First-principles data

r²SCAN+U+rVV10 run on NaV2Br8 (C2/m) finished: net spin moment = 0.27 μB/atom
r²SCAN run on Pd4Sr4O11 (P1, No. 1) finished: net spin moment = 0.00 μB/atom
r²SCAN run on AlGa2Pd4Y (R-3m, No. 166) finished: 450 nm reflectance = 40 %, 550 nm reflectance = 61 %, 633 nm reflectance = 76 %, 650 nm reflectance = 78 %
r²SCAN run on Ba(ClO3)2 (Fdd2) finished: hole effective mass along the a axis = 9.3 m_e, hole effective mass along the b axis = 16 m_e, effective mass of holes in the c direction = 18 m_e
r²SCAN run on Co2SrAs2 (I4/mmm, No. 139) finished: size of the Co NMR quadrupolar coupling CQ = 15.3 MHz, position of the highest-frequency peak in the cobalt NQR spectrum = 3.01 MHz, electric field gradient Vzz at As = 2.32 ×10²¹ V/m², electric field gradient asymmetry η at the arsenic nucleus = 0.31, size of the As NMR quadrupolar coupling CQ = 17.4 MHz, position of the highest-frequency peak in the arsenic NQR spectrum = 8.86 MHz
r²SCAN+U run on AmFeTeO6 (P-31c, No. 163) finished: absolute value of the spin moment μS at the Fe site (SOC included) = 3.99 μ_B, absolute value of the spin moment μS at the Am site (SOC included) = 5.26 μ_B, total spin magnetization with SOC = 0.85 μB per formula unit
r²SCAN run on Pm2Pr3CeN6 (C2/m, No. 12) finished: unscreened free-electron (Drude) plasma energy = 2.86 eV, lowest principal unscreened plasma frequency = 2.77 eV, lowest plasmon energy = 12.34 eV, absorptance averaged over the solar spectrum in the opaque limit = 69 %, fraction of daylight transmitted by a 10-nm-thick film = 56 %, spectral width of the indefinite-permittivity range = 0.00 eV
r²SCAN run on Zr4AgAuN2 (Amm2) finished: plasma energy = 3.08 eV, √⟨v_F²⟩ = 4.48 ×10⁵ m/s, ρλ = 24.5 ×10⁻¹⁶ Ω m², ħω_p,min = 2.53 eV, largest principal plasma frequency = 3.51 eV, ρλ along the most favorable axis = 19.3 ×10⁻¹⁶ Ω m²
r²SCAN run on Rh2MnAs (Immm, No. 71) finished: electric field gradient Vzz at As = 13.3 ×10²¹ V/m², electric field gradient asymmetry η at the arsenic nucleus = 0.47, size of the As NMR quadrupolar coupling CQ = 100 MHz, position of the highest-frequency peak in the arsenic NQR spectrum = 51.9 MHz
r²SCAN+rVV10 run on Sb16S3 (R-3m, No. 166) finished: plasma energy = 1.64 eV, √⟨v_F²⟩ = 5.08 ×10⁵ m/s, ρλ = 103 ×10⁻¹⁶ Ω m², ħω_p,min = 1.14 eV, largest principal plasma frequency = 1.84 eV, ρλ along the most favorable axis = 83.1 ×10⁻¹⁶ Ω m²
r²SCAN+U+rVV10 run on Ba2VCl6 (P21/c) finished: net spin moment = 0.00 μB/atom
r²SCAN run on Al3EuSrO7 (Cmm2, No. 35), 151Eu Mössbauer effect finished: Eu isomer shift relative to EuF3 = 0.6 mm/s
r²SCAN run on AlGa2Pd2Ba (Cmcm, No. 63) finished: stiffness matrix element C44 = 48.5 GPa, stiffness matrix element C55 = 30.4 GPa, stiffness matrix element C66 = 40.3 GPa
r²SCAN run on AlMg4Ba2Ge3 (P-4m2, No. 115) finished: resistivity × MFP, worst axis = 196 ×10⁻¹⁶ Ω m²
r²SCAN run on Mn3Ir (P63/mmc) finished: formation enthalpy = -0.34 eV atom⁻¹
r²SCAN run on Ti3AlN2 MAX phase finished: unscreened free-electron (Drude) plasma energy = 2.72 eV, lowest principal unscreened plasma frequency = 2.45 eV, lowest plasmon energy = 15.86 eV, −ε′/ε″ (633 nm) = 0.09, absorptance averaged over the solar spectrum in the opaque limit = 41 %, fraction of daylight transmitted by a 10-nm-thick film = 21 %
r²SCAN run on AuNb2Ta8 (C2/m, No. 12) finished: formation enthalpy = -0.04 eV atom⁻¹
r²SCAN+U run on CuPbO2Cl (Cmcm, No. 63) finished: atomic volume = 17.8 Å3/atom
r²SCAN run on Al3Ni12Nb (P4/mmm, No. 123) finished: saturation magnetisation μ_0M_s = 0.11 T, DOS spin polarization at EF = -65 %
r²SCAN run on AlAuZr (F-43m, No. 216) finished: stiffness matrix element C11 = 193 GPa, stiffness matrix element C12 = 94.7 GPa, stiffness matrix element C44 = 68.6 GPa
r²SCAN+rVV10 run on Cu2AgCsBr4 (I222, No. 23) finished: average electron effective mass = 0.48 m_e
r²SCAN+rVV10 run on C32H30N10O4S2 (P-1) finished: formation enthalpy = -0.10 eV atom⁻¹
r²SCAN run on Sr2PdZn7 (P-4m2) finished: real part of the dielectric constant at a wavelength of 633 nm = -16, imaginary relative permittivity (2nk) at 633 nm = 12
r²SCAN run on Ga2Ag2Y (I4/mmm, No. 139) finished: unscreened free-electron (Drude) plasma energy = 6.05 eV, lowest principal unscreened plasma frequency = 5.49 eV, lowest plasmon energy = 12.18 eV, −ε′/ε″ (633 nm) = 0.77, absorptance averaged over the solar spectrum in the opaque limit = 35 %, fraction of daylight transmitted by a 10-nm-thick film = 44 %